First-principles data

Mo(110), with half a layer of O in threefold hollows (2×1), C atom (in C6H6, which has no bond to the surface; bonded to H and 2 C; one of 6 alike) of reacted (benzene)(1,3-cyclohexadiene)ruthenium (split into C6H8Ru (on Mo and O) and C6H6 (with no bond to the surface)), coverage 0.89 per nm² by PBEsol ΔSCF on r2SCAN+rVV10 geometries (remark: not checked against measurements; other products may be lower; a charge-transfer final state, so the main line may lie higher) -> core-level C 1s binding-energy shift (relative to C bonded to H, 2 C and Ru in gaseous Ru(C6H6)(chd), a mean over 6 such atoms, after adding the adsorbate-free surface's work function) -1.01 eV
Mn substituting for Ti at the coincidence interface of C54 TiSi2(001) with Ti-terminated TiN(111), 1.38 nm² per solute atom, 7:19 coincidence of surface unit cells, 4.2° in-plane rotation, strain in TiN of -3.1% and -3.6%, a-axis shortest and c-axis longest by DFT-r2SCAN (remark: this method missed its lab check; an idealized interface, with no sites tried inside the TiN; the host has moments that may be an artifact; the interface was relaxed in a higher electronic state; the conductor would break within itself first) -> Rice-Wang ΔW_sep per solute, solute retained on the cleaved TiN surface (< 0 embrittling) 1.19 eV, change in Griffith work of interfacial separation due to the solute, per unit area, solute on the TiN free surface after cleavage 0.14 J m⁻²
zinc-blende gallium monophosphide [F-43m], defect pair of a zinc dopant on a gallium site and a magnesium dopant on a gallium site, charge -1, spin 1/2, about Cs symmetry, nucleus: P with 4 Ga at 2.35 to 2.37 Å, 3.73 Å from the atom with the most spin, mean of 2 alike by PBEsol on HSE06 geometries (remark: probably depends on the cell's size) -> local spin population from Voronoi analysis 0.025 electrons
self-supporting (101)-cut sheet of tetragonal anatase (I41/amd) TiO2 made up of 6 layers of cations, unpassivated slab, 2×1 in-plane supercell, 2 Ga in place of Ti and 1 missing O per 39 Å², dopants in the second cation plane by PBEsol on r2SCAN+rVV10 geometries (remark: the same calculation in r2SCAN+rVV10 missed its lab check) -> energy change on moving Ga from the film's middle to the site, negative if favorable -0.002 eV per Ga
bare (001) surface of monoclinic HfO2, F atom (bonded to B, and to Hf of the surface; F-B 1.57 Å, F-surface Hf 2.08 Å) of intact adsorbed BF3, adsorbed at a surface density of 0.95 × 10¹⁴ per cm² by r2SCAN on r2SCAN+rVV10 geometries (remark: the surface is metastable, as it has a lower form; partly dissociated, with a bond stretched by over 18%; at best metastable, as a reacted form is lower; a bond of the surface opens) -> Bader charge on F in the ground state -0.81 e, Bader atomic charge q(F) in the core-hole final state, hole charge counted -0.03 e, gain in QTAIM electron population of the adsorbate due to the core hole (exaggerates the charge transfer) 0.20
amorphous InGaZnO4, O atom (bonded to 3 In and 1 Ga; 3.39 Å from the defect) at an O vacancy holding one H (charge -1; as H on metal; the missing O was bonded to 1 In, 1 Ga and 1 Zn; nearest metals Ga at 1.7 Å, Zn at 1.7 Å, In at 2.4 Å, Ga at 2.6 Å and In at 2.9 Å) by DFT-r2SCAN (remark: not checked against measurements; a learned potential made the glass; it may ionize in a larger cell; metals trap two of the electrons, and in HSE06 such forms are almost never as stable as charge +1; without the cell's charged background, about 0.2 eV higher per unit of positive charge; with the core hole its sign may differ) -> initial-state O 1s core-level binding energy shift relative to the O average in the defect-free film 0.17 eV, initial-state O 1s core-level binding energy shift relative to the same atom in the defect-free structure -0.03 eV
sodium-doped HfO2 in the polar Pca2_1 phase, Na on 6.25% of cation sites with compensating V_O on 4.69% of O sites, zero stress, single Hf30Na2O61 SQS, lowest-energy unconstrained switching path found, 32 f.u. reversed by DFT (LDA) (remark: not checked against measurements; the path passes a structure below both polar states) -> ferroelectric switching barrier 10.2 meV per formula unit
cyclo[CH2CH2CH2CH2CH2CH2]* on Si/Ti-terminated Ti5Si3(0001) by detailed balance with unit sticking on optB88-vdW//rev-vdW-DF2 (remark: the same calculation in rev-vdW-DF2 missed its lab check on binding energies; the program warned about an electronic state) -> log10 of the desorption rate constant in s⁻¹ at 200 °C 7.4, log10 of the desorption rate constant in s⁻¹ at 300 °C 8.8, log10 of the desorption rate constant in s⁻¹ at 400 °C 9.7
bare Si0.5Ge0.5(100) slab with surface dimers buckled in a p(2 × 2) pattern, Cl atom (bonded to Al, and to Si of the surface) of intact adsorbed AlMe2Cl, adsorbed at a surface density of 0.82 × 10¹⁴ per cm² by r2SCAN ΔSCF on r2SCAN+rVV10 geometries (remark: its lab check passed, but had no case like this; one random arrangement of the alloy; at best metastable, as a reacted form is lower) -> BE(Cl 2p3/2) relative to E_vac of the surface prior to adsorption (single-line experimental calibration) 204.48 eV
cubic Al (aluminium) [Fm-3m], Sb impurity by DFT-r2SCAN (remark: this method missed its lab check on differences between solutes) -> Q_vac (equilibrium, from the most stable site) 1.17 eV
outward diffusion of O at the Al-terminated RuAl(100) surface, the most weakly bound atom of an adsorbed layer of 5.6 O atoms/nm² (4 per cell), with the others left on the surface, from its most stable site 2.15 to 4.3 Å deep to that up to 2.15 Å deep by RPBE on rescaled rev-vdW-DF2 geometries (remark: not checked against measurements; the saddle leads to a state with another adatom moved; not the effective barrier, as the route passes a lower minimum that would trap the atom) -> E_TS − E_IS without zero-point energy 1.32 eV
diamond (carbon), sulfur–vacancy pair, charge -1, spin 1/2, about D3d symmetry, nucleus: S with 6 C at 1.97 Å, part of the defect and with the most spin by PBEsol on HSE06 geometries (remark: the isotropic part lacks core polarization) -> isotropic component of the sulfur-33 hyperfine interaction 1013 MHz, ³³S axial hyperfine coupling constant b (where A∥ = a + 2b) -1.35 MHz
monoclinic zirconium oxide [P2_1/c], defect pair of a nitrogen dopant on an oxygen site and a nitrogen dopant on an oxygen site, charge +2, spin 1, on the O site with 3 Zr at a mean 2.09 Å and the O site with 3 Zr at a mean 2.09 Å, about C1 symmetry, nucleus: Zr with 6 O at 2.07 to 2.26 Å and 1 N at 2.28 Å, 2.28 Å from the atom with the most spin by DFT-HSE06 (remark: the ground state is unsure) -> N_f↑ − N_f↓ in the atom's PAW sphere 0.001 electrons
SiH3(NMe2) adsorbed on AlN(10-10), with one OH on each top Al and one H on each top N, coverage 1.08 per nm², intact by RPBE-D3//r2SCAN+rVV10 (remark: not checked against measurements; the surface is metastable, as it has a lower form) -> ΔE_ads (negative means binding) -0.52 eV
wurtzite GaN (0001) slab model (space group P63mc, 6 cation layers, no substrate), 2×2 lateral cell of 35 Å², positive face decorated with OH⁻ and negative face with H⁺, 1 per face per cell by r2SCAN+rVV10 (remark: not checked against measurements; without spin, though a triplet is lower in r2SCAN+rVV10; it may have no barrier to the lower form; only metastable) -> ⟨d_M–N⟩ for μ_3-N at the negative polar surface 1.87 angstrom, mean atoms-in-molecules (AIM) charge per N atom bonded to 3 cations at the negative (P−) polar face -1.44 e, average cation–NH bond length for 3-fold coordinated NH on the negative polar surface 1.95 angstrom, mean Bader charge on NH bonded to 3 cations at the negative polar face -1.06 e
zircon-type hafnium(IV) silicate, defect pair of a titanium dopant on a hafnium site and a phosphorus dopant on a silicon site, q = -2, point group C1 by HSE06 at r2SCAN's lattice -> ⟨d(P–O)⟩ over 3 O neighbors of the defect P 1.569 angstrom
cubic MgO (magnesium monoxide) [Fm-3m], interstitial palladium atom, in the energetically most favorable arrangement on its migration route by DFT-r2SCAN (remark: not checked against measurements) -> relaxation volume ΔV_rel of the 0 charge state 32.7 Å^3
HfZrO4 [Pc], N on O's site next to Y on Zr's site, polar orthorhombic phase, Hf and Zr in alternate (001) planes, charge 0, on the O site with 2 Hf at 2.04 to 2.13 Å and 1 Zr at 2.17 Å, atom: Y with 7 O at 2.16 to 2.99 Å and 1 N at 2.41 Å, part of the defect by HSE06 ΔSCF on r2SCAN geometries (remark: such values missed their lab check, which had only other elements) -> Y 3d BE shift referenced to the yttrium-on-hafnium defect with charge -1 0.18 eV
amorphous In-Ga-Zn oxide (In:Ga:Zn = 3:2:1), O atom (neighbours Ga at 1.86 Å (which has 4 O), Ga at 2.02 Å (5 O), In at 2.12 Å (6 O), In at 2.18 Å (6 O)), defect-free, quenched sample 5, 1 eV broadening, energy scale calibrated to ZnO's measured peak by r2SCAN with half a core hole (remark: such values missed their lab check; a learned potential made the glass) -> O K-edge absorption threshold (taken at a cross-section of 0.25 Mb) 532.86 eV, centroid energy of the O K-edge absorption spectrum between 528 and 548 eV 539.21 eV, O K-edge XAS peak position (1st of 2 peaks) 535.2 eV, energy of the 2nd of 2 peaks in the O K-edge XANES 540.1 eV
PtO(CH2CHCH2)* fragmentation step giving PtO* + CH2CHCH2* on an Pt(111) slab by RPBE//rev-vdW-DF2 (remark: DFT didn't follow the whole path) -> forward activation barrier from the adsorbed reactant 0.65 eV
the reaction IrCp(CO)2* → Ir(CO)2* + (Cp)* on Ir(211) precovered with 7.7 NH per nm², 1.82 nm² cell by r2SCAN+rVV10//rev-vdW-DF2 (remark: the same calculation in rev-vdW-DF2 missed its lab check on clean surfaces' barriers; the barrier may be too high, as the path starts above the reactants' lowest state; the clean surface's value is doubtful) -> difference in gas-referenced transition-state energy between the covered and clean surfaces (covered − clean) 2.62 eV
gadolinium-doped Hf0.5Zr0.5O2 in the polar Pca2_1 phase, Gd on 12.5% of cation sites with compensating V_O on 3.12% of O sites, ε = +2% (biaxial), (001) film, Hf14Zr14Gd4O62 SQS supercell, uniform P reversal along the tetragonal-mediated path by r2SCAN+rVV10 (remark: not checked against measurements; the tetragonal structure is distorted; the reversed state isn't stable) -> barrier to the t-phase 22.1 meV per formula unit
IrAl [Pm-3m], Nb migration by the vacancy mechanism, on Ir's site, paired with a vacancy of Ir by PBEsol on r2SCAN geometries (remark: the same calculation in r2SCAN missed its lab check; an upper bound) -> extrinsic diffusion activation energy (fixed vacancy concentration) 4.83 eV
Ge(001) surface with a 2×1 surface unit cell and H termination, reaction GeH3SiH3(g) + H* → SiH3* + GeH4(g) (exchange with a surface group; the molecule's Si atom gives one of its own H atoms to the leaving group, and takes the surface's) at a surface Ge atom, 2.56 nm² supercell by transition-state theory on rev-vdW-DF2//r2SCAN+rVV10 (remark: not checked against measurements; a higher saddle may lie on the way; a lower path may exist) -> log10 of the reaction rate per free site in s⁻¹ from the gas at 1 Torr and 300 °C -14.2, log10 of the reaction rate per free site in s⁻¹ from the gas at 1 Torr and 400 °C -11.7, log10 of the reaction rate per free site in s⁻¹ from the gas at 1 Torr and 500 °C -9.7, log10[k(300 °C)/s⁻¹], starting from the adsorbed state -5.6, log10[k(400 °C)/s⁻¹], starting from the adsorbed state -2.8, log10[k(500 °C)/s⁻¹], starting from the adsorbed state -0.6